Calculated properties

Task: estimate the TASK on r²SCAN+rVV10 geometries result for a tetragonal PbTiO3(001) thin film (space group P4mm) with platinum (001) top and bottom electrodes shorted together (17 cation planes thick, ending in PbO, fcc Pt strained to fit the film, single domain, with Ba in place of all the outermost cations at its top interface, polarized away from the top interface) (remark: not checked against measurements; an interface reacted).
Answer: top-contact Schottky barrier for electrons minus that of the stoichiometric contact 0.27 eV

Task: estimate the r²SCAN ΔSCF on r²SCAN+rVV10 geometries result for a surface Si atom (bonded to Si and Ge, and to 2 O of the adsorbate; 2.5 Å below the adsorbate-free surface's top heavy atom) beside reacted O3 (split into 3 × O (on Si)) on Si0.5Ge0.5(100) slab with one Si-bound OH and one Ge-bound H per dimer, alternating between the two sides of the row (coverage 0.82 per nm²) (remark: one random arrangement of the alloy; other products may be lower).
Answer: Si 2p3/2 BE (vs. E_vac of the adsorbate-free surface, one-point calibration to experiment) 104.96 eV, Si 2p3/2 chemical shift referenced to the substrate's own Si 2p3/2 line 1.33 eV, initial-state contribution to the Si 2p3/2 core-level shift relative to the substrate peak 0.53 eV and Si 2p3/2 XPS shift due to final-state effects, measured from the substrate's own peak 0.80 eV

Task: estimate the PBEsol on HSE06 geometries result for the B(Si)–Cu(i) pair in low quartz (SiO2) (charge +1, spin 1/2, about C1 symmetry, nucleus: Cu with 3 O at 1.84 to 2.00 Å and 1 B at 2.53 Å, part of the defect and with the most spin) (remark: transition-metal guests' couplings missed their lab check; the orbital term is left out, and may be large).
Answer: axial hyperfine parameter b of copper-63 (A∥ = a_iso + 2b) -208 MHz

Task: estimate the r²SCAN+rVV10 result for one palladium atom on an unsupported 1H-MoSe2 monolayer with two neighbouring columns of selenium removed (remark: this method missed its lab check).
Answer: binding strength at the deepest site, measured from the isolated atom (positive if bound) 4.14 eV, energy of the transition state for crossing the sheet, with the free atom as zero -3.89 eV, formation energy at the most stable site, referenced to bulk Pd 0.29 eV, E_TS for penetration vs. bulk Pd 0.55 eV, energy relative to an adatom on the pristine sheet at its deepest site -1.66 eV and energy at the through-sheet saddle point with respect to an adatom on the defect-free sheet -1.40 eV

Q: What does ωB97M-V//ωB97X-D3(BJ) give for gaseous Sn(SH)2 (name: bis(sulfanyl)tin)?
A: The Sn 5p character of the added electron's orbital in the geometry-optimised anion is 87 %, the S 3p character of the added electron's orbital in the geometry-optimised anion is 9 % and the root-mean-square radius of the excess electron's orbital at the optimized anion geometry is 2.1 Å.

Q: What does HSE06//r²SCAN+rVV10 give for the reaction HCl(g) → Cl(surface) + 1/2 H2(g) on β-Si3N4(10-10) after adsorption of 4.5 chlorine atoms per nm² on the clean surface (1.32 nm² cell) (remark: not checked against measurements; a rebuilt layer, which a real surface needn't reach)?
A: The mean differential reaction energy over the range from zero to this coverage is -1.53 eV.

Q: What does rev-vdW-DF2 give for atomic O adsorbed on Al-terminated θ-CuAl2(001) precovered with 13.7 O per nm² (1.46 nm² cell) (remark: the surface itself rearranges; the layer rearranges into a higher form than its reference, and a lower one may exist; the layer has a lower arrangement that the search missed; may include a further rebuilding of the surface)?
A: The net Bader charge of the adsorbate is -1.73 e, the ΔΦ_ads is -0.17 eV and the wavenumber of the stiffest harmonic adsorbate mode is 498 cm⁻¹.

Q: What does harmonic transition-state theory on optB88-vdW//rev-vdW-DF2 give for *SiBr → *Br + *Si on Mo(110), Si precoverage 14.3 atoms/nm² (1.12 nm² cell) (remark: the same calculation in rev-vdW-DF2 missed its lab check on clean surfaces' barriers; the surface itself rearranges; a lower path, on which other bonds change too, may exist)?
A: The log10(k_f/s⁻¹) at 200 °C is 4.1, the log10(k_f/s⁻¹) at 300 °C is 5.6 and the log10(k_f/s⁻¹) at 400 °C is 6.7.